First-principles data

Formula & System & Method & Remark & Result \\
\hline
α-cristobalite SiO2(101) surface with a single-silanol density of 4.9 nm⁻² & reaction O-SiH2(NEt2)* + H2O → O-SiH2(OH)* + HNEt2 (co-reactant's ligand exchange; following O-H* + SiH2(NEt2)2 → O-SiH2(NEt2)* + HNEt2; the grafted Si is bonded to one O of the surface), 1.63 nm² cell & RPBE//r2SCAN+rVV10 & not checked against measurements & adsorption energy before reaction (negative if bound) -0.33 eV; reaction energy (from the separated reactants to the separated products) -0.77 eV; reaction energy (from the separated reactants to the separated products, at the best site found) -0.91 eV; reaction energy (from the separated reactants to the adsorbed products, before desorption) -0.85 eV; desorption energy of the gaseous product 0.08 eV \\
Si(110) surface covered with adsorbed hydrogen & reaction SiHCl(g) + H* → SiH2Cl* (insertion in a surface bond) at a surface Si atom, 1.25 nm² cell & r2SCAN+rVV10 & not checked against measurements & adsorption energy before reaction (negative if bound) -0.77 eV; reaction energy (from the separated reactants to the product) -2.46 eV \\
clean Ge(001)-(2×1) capped with a single atomic layer of Si & reaction GeH4(g) → GeH3* + H* (dissociative adsorption) at the two atoms of one dimer (bare Si and bare Si), 2.56 nm² cell & HSE06-D3(BJ)//r2SCAN+rVV10 & not checked against measurements & adsorption energy before reaction (negative if bound) -0.56 eV; reaction energy (from the separated reactants to the product) -2.45 eV \\